First-principles data

## overall ALD reaction MoCl4(g) + 2 CH3CH2OH(g) → Mo(s) + 2 CH3CHO(g) + 4 HCl(g)
ωB97M(2) with measured sublimation enthalpies results
remark: the same calculation in ωB97M-V missed its lab check
298 K reaction enthalpy: 1.13 eV